Calculations on Sc on Mg's site next to Ti on Mg's site in MgO [Fm-3m] (in its lowest form at each charge) with r2SCAN meta-GGA (remark: the supercell may bias an open shell's anisotropy; not checked against measurements) yield a lower bound over defect orientations of the formation energy change per unit tensile biaxial strain in the (001) plane, defect charge 0 of -131 meV/%, a (dE_f/dε_∥)_max over orientations, (001) biaxial strain, tension positive, q = 0 of -105 meV/%, a minimum ∂E_form/∂ε over orientations, uniaxial tension along [110] with lateral relaxation, charge state 0 of -86 meV/% and a dE_f/dε for uniaxial stress ∥ [110] (ε > 0 in tension, q = 0, max. over orientations) of -13 meV/%.
With TASK, we obtain for interstitial H near the interface of Al2O3 on cation-terminated In0.5Ga0.5As(001) (4.3 Å into the In0.5Ga0.5As from interface 1, the upper cation-terminated (001) face of In0.5Ga0.5As against Al2O3, bonded to 1 As at charge +1, bonded to 1 Ga at charge -1) (remark: one site in one model; its depth differs with its charge; the same calculation in HSE06 missed its lab check) a thermodynamic charge-state transition energy (+1/-1) from the valence band top of In0.5Ga0.5As of 0.61 eV.
With ωB97M-V/SMD//B3LYP-D4 with no outer waters, we obtain for the aqueous species Bi(SO4)2(H2O)6⁻ (distorted dodecahedral, singlet, ligand bound by 2 sulfuryl O; ligand, in any protonation state: sulfate) an intrinsic atomic orbital (IAO) charge of the Bi atom of 1.78 e, a mean IAO partial charge per coordinated SO4 of -1.60 e, an average IAO charge per water ligand of 0.07 e and an IAO charge on the most positive H of 0.427 e.
With r2SCAN ΔSCF on HSE06 geometries, we obtain for an O atom (bonded to 3 Hf at 2.05 to 2.14 Å; 3.0 Å from the defect's centre; 1.5 Å into the amorphous HfO2 from the interface at the N face (000-1) of GaN) at an N dangling bond (backed by three Ga) (charge -1; 1.1 Å into the GaN from the interface at the N face (000-1) of GaN) in a stack of GaN(0001)–HfO2 interface structure (remark: atoms' shifts narrowly missed their lab check; one small model of the interface) an O 1s CLS vs. mean BE inside defect-free a-HfO2 of -0.46 eV.
Calculations on hydrolysis of the Si–Ge bond in the SiGe cluster model Si(GeH3)(OH)2-GeH3 by H2O in aqueous solution (no-adduct direct mechanism, +1 explicit H2O, neat water) with ωB97M-V/SMD//B3LYP-D4 (remark: this method missed its lab check) yield a reactant complex (RC) electronic energy relative to infinitely separated reactants of -35.8 kJ mol⁻¹, an electronic energy of the first transition state relative to the separated reactants (Si-O forms, Si-Ge breaks and H transfer) of 53.5 kJ/mol, an electronic energy change from the separated reactants to the intermediate in which the bond is broken and the central atom bears a new group of 38.1 kJ mol⁻¹, a TS2 electronic energy (H transfer, vs. free reactants) of 40.7 kJ mol⁻¹ and an electronic energy of the exit-channel complex relative to the separated-reactant asymptote of -118.5 kJ mol⁻¹.
Calculations on a Ga atom (neighbours O at 1.82, 1.86 and 1.95 Å; H at 1.59 Å; nearest metal Zn at 2.95 Å; 1.59 Å from the defect) at an O vacancy holding one H (charge -1; as H on metal; the missing O was bonded to 2 Ga and 1 Zn; nearest metals Ga at 1.9 Å, Zn at 2.1 Å, Ga at 2.6 Å, Zn at 3.0 Å and Zn at 3.1 Å) in amorphous GaZnO_x (Ga/Zn = 1/1) with r2SCAN meta-GGA (remark: not checked against measurements; a learned potential made the glass; metals trap two of the electrons; without the cell's charged background, about 0.2 eV higher per unit of positive charge; with the core hole its sign may differ) yield an initial-state Ga 1s core-level binding energy shift relative to the Ga average in the defect-free film of 0.07 eV and a Ga 1s BE shift (initial state only, same atom, defective minus pristine) of -0.07 eV.
Calculations on the reaction ZnEt2 → ZnEt* + Et* (dissociative adsorption) on bare InAs(110) (1.57 nm² cell) with transition-state theory on ωB97M-V//r2SCAN+rVV10 (remark: r2SCAN+rVV10 missed its lab check on barriers) yield a common logarithm of the rate constant in s⁻¹ for the adsorbed reactant to cross the barrier at 100 °C of 7.6, a common logarithm of the rate constant in s⁻¹ for the adsorbed reactant to cross the barrier at 200 °C of 8.6, a common logarithm of the rate constant in s⁻¹ for the adsorbed reactant to cross the barrier at 300 °C of 9.2 and a common logarithm of the rate constant in s⁻¹ for the adsorbed reactant to cross the barrier at 400 °C of 9.7.
With optB88-vdW//rev-vdW-DF2, we obtain for the reaction CO* → C* + O* on Si-terminated tetragonal WSi2(112) precovered with 9.6 CO per nm² (1.24 nm² cell) (remark: the same calculation in rev-vdW-DF2 missed its lab check on clean surfaces' barriers; the layer has a lower arrangement that the search missed; the surface itself rearranges; the search may have missed a lower arrangement of the layer; may include a further rebuilding of the surface; the layer is metastable) a transition-state energy referenced to the vapor-phase reactant of 0.39 eV and a transition-state energy relative to that on the clean surface, both referenced to the gas phase of 0.35 eV.
With HSE06 on r2SCAN geometries, we obtain for cubic BN (F-43m) containing 5.3×10²¹ cm⁻³ substitutional Si on B sites (6.25% site fraction) (periodic dopants in the neutral charge state, lattice vectors of the r2SCAN-relaxed undoped host, spin-orbit effects omitted) (remark: this method missed its lab check) a theoretical electron-induced band gap change in the pristine host (jellium model, equal carrier density) of -0.188 eV, an optical effective mass of the undoped host with the same number of electrons added in a jellium background of 0.452 m_e and an unscreened plasma frequency of the undoped host with the same number of electrons in a jellium background of 4.03 eV.
Calculations on gaseous GeH3(OtBu) (name: (tert-butoxy)germane) with binary-encounter-Bethe (BEB) theory on G0W0 levels//ωB97X-D3(BJ) (remark: not checked against measurements) yield a Maxwellian-averaged ionization rate coefficient at an electron temperature of 2 eV of 2.9e-16 m³/s, a Maxwellian-averaged ionization rate coefficient at an electron temperature of 3 eV of 2.8e-15 m³/s, a Maxwellian-averaged ionization rate coefficient at an electron temperature of 5 eV of 2.1e-14 m³/s and a Maxwellian-averaged ionization rate coefficient at an electron temperature of 10 eV of 1.2e-13 m³/s.
With r2SCAN meta-GGA, we obtain for an O atom (bonded to 2 In, 1 Ga and 1 Zn; to 2 In and 1 Zn without the defect; 2.82 Å from the defect) at interstitial H (charge -1; as a hydroxyl; nearest metals Zn at 2.3 Å, In at 2.5 Å, Zn at 2.6 Å, In at 2.8 Å and In at 2.8 Å) in amorphous multicomponent oxide with In, Ga and Zn cations in a mole ratio of 2:1:3 (remark: not checked against measurements; a learned potential made the glass; it may ionize in a larger cell; metals trap two of the electrons, and in HSE06 such forms are almost never as stable as charge +1; without the cell's charged background, about 0.2 eV higher per unit of positive charge; with the core hole its sign may differ) an initial-state O 1s core-level binding energy shift relative to the O average in the defect-free film of 0.06 eV and an O 1s BE shift (initial state only, same atom, defective minus pristine) of 0.04 eV.
With r2SCAN meta-GGA, we obtain for diffusion of the pair of substitutional Cl and a vacancy on Sc sites along the Σ5 (210)[001] symmetric tilt grain boundary in L12 Al3Sc (remark: not checked against measurements) a point-defect segregation energy from bulk Al3Sc (negative if exothermic) of -1.92 eV.
With RPBE on r2SCAN+rVV10 geometries, we obtain for a short-circuited TiN(111)/ZrO2(001)/TiN(111) capacitor with a polar Pca2_1 film and N-terminated electrodes (film thickness 8 cation planes, misfit strain taken up by rock-salt TiN, sharp interfaces, no domain walls, P measured from cubic fluorite) (remark: the same calculation in r2SCAN+rVV10 missed its lab check; an electrode reconstructed; includes any change in the interface's bonding) a switching-induced shift of the electron injection barrier (P away from minus toward the electrode) of -1.54 eV.
Calculations on La diffusion via vacancies in RuAl [Pm-3m] (Al-site species + V_Al pair, chemical-potential range cut off by elemental precipitation or spontaneous vacancies, stability against other compounds not imposed) with r2SCAN meta-GGA (remark: this method missed its lab check; a structure wasn't relaxed in its final electronic state; an upper bound; the vacancy wasn't relaxed in its final electronic state; diffusion in real samples may be far faster) yield an activation energy for diffusion including vacancy formation in the ruthenium-rich limit of 5.29 eV and an activation energy for diffusion including vacancy formation in the aluminum-rich limit of 6.71 eV.
With LAK on r2SCAN geometries, we obtain for a Zn atom (bonded to 5 O; 3.54 Å from the defect) at an O vacancy holding one H (charge +1; as H on metal; the missing O was bonded to 2 In, 1 Ga and 1 Zn; nearest metals In at 2.0 Å, In at 2.1 Å, Ga at 2.7 Å, Zn at 2.9 Å and Zn at 3.0 Å) in amorphous In-Ga-Zn oxide (In:Ga:Zn = 3:2:1) (remark: such values missed their lab check; a learned potential made the glass) a ⁶⁷Zn quadrupolar coupling constant C_Q of 7.5 MHz.
Calculations on the reaction Ru(CH2CHCHCH2)(PhEt)* + O* → Ru(CH2CHCHCH)(PhEt)* + OH* on Ru(0001) precovered with 5.0 O per nm² (1.59 nm² cell, PhEt: ethylbenzene) with rev-vdW-DF2 (remark: this method missed its lab check on clean surfaces' barriers; a pose with a barely broken bond is lower; an adsorbed state may be short-lived) yield an Ea relative to separately adsorbed reactants of 1.47 eV.
Calculations on a C dopant on an Al site next to a Ge dopant on an Al site in α-Al2O3 [R-3c] (lowest-energy configuration for each charge state) with DD-r2SCAN (remark: not checked against measurements) yield a charge-state transition level (2+/+) referenced to the VBM of 5.29 eV, a dε(+2/+1)/dP, referenced to the VBM of -17 meV/GPa and a d[EC − ε(+2/+1)]/dP of 68 meV/GPa.
With DD-r2SCAN, we obtain for As on Si's site next to B on C's site in 4H-SiC [P63mc] (in its lowest form at each charge) (remark: its two charges lie on unlike sites or axes; not checked against measurements) a charge-state transition level (+/0) referenced to the VBM of 0.31 eV, a dε(+1/0)/dP, referenced to the VBM of 2 meV/GPa and a d[EC − ε(+1/0)]/dP of 2 meV/GPa.
With r2SCAN+rVV10, we obtain for the band of the S-H stretch of hydrogen-bonded SH2 bonded to Zn (the higher in wavenumber of 2 such; one mode per cell) at the reacting site before the step S-H* + HfCl4 → S-HfCl3* + HCl on zincblende ZnS(110) surface with one H2S adsorbed per surface Zn atom and 1/3 of the molecules dissociated to SH + H (computational cell 1.2 nm² in area) a mean internuclear distance r of the bonds taking part in the stretch of 1.374 Å, a longitudinal Cartesian force constant between the bonded atoms of 18.7 eV/Å² and a H···S hydrogen bond distance of 2.26 Å.
With HSE06 hybrid DFT, we obtain for a S dopant on a P site next to a P vacancy in zinc-blende InP (charge +1, spin 1/2, about C1 symmetry, nucleus: In with 2 P at 2.63 to 2.71 Å and 2 In at 3.22 to 3.23 Å, 3.22 Å from the atom with the most spin) (remark: this charge is never the stable one; the isotropic part lacks core polarization) a smallest-magnitude principal value of the ¹¹⁵In hyperfine tensor of -185 MHz, an intermediate-magnitude principal value of the ¹¹⁵In hyperfine tensor of -366 MHz and a principal ¹¹⁵In hyperfine coupling constant of largest magnitude of -379 MHz.
Calculations on an ordered alloy with Cd substituting for 1 of 16 Mo atoms in Mo [Im-3m] (neutral Mo15Cd supercell, space group Pm-3m, uniaxial tension along [100], transverse stresses relaxed) with RPBE yield a tensile Cauchy stress σ at a strain of 12.5% of 19.9 GPa, a tensile Cauchy stress σ at a strain of 13.8% of 19.3 GPa and a tensile Cauchy stress σ at a strain of 15% of 18.8 GPa.
With r2SCAN+rVV10, we obtain for the reaction Hf* + 4 F* + 3 SiI4(g) → Hf vacancy + HfFI3(g) + 3 SiFI3(g) at a top Hf atom (originally bonded to 6 F) on HfOF2 in the amorphous phase (periodic surface cell, 1.39 nm² in area) (remark: this method missed its lab check on which materials etch; one site of one small amorphous model) an overall reaction energy per atom removed of 2.21 eV.
Calculations on the aqueous cleavage of the Ge-O bond of Ge(OH)3-OSiH3 (a cluster model of SiGe's oxide) by acid hydrolysis with H3O⁺ (2 further explicit waters, etchant at 1 mol/L, associative path) with ωB97M-V/C-PCM//B3LYP-D4 (remark: this method missed its lab check; probably too high, as the hydronium must stay beside the bond) yield a largest free energy barrier at 25 °C measured from the reactants or any preceding minimum of 51.1 kJ mol⁻¹ and a log10 of the reaction rate per bond in 1/s from the Eyring equation at 25 °C with 1 M etchant of 3.8.
With HSE06 hybrid DFT, we obtain for an O vacancy with added H and F near the interface of SiO2 on Si0.75Ge0.25(001) strained to Si (Si0.75Ge0.25 side of interface 1, d = 0.3 Å) (remark: one site in one model; shallow levels aren't counted) an equilibrium defect charge state across the full band gap of Si0.75Ge0.25 of 0.00 e.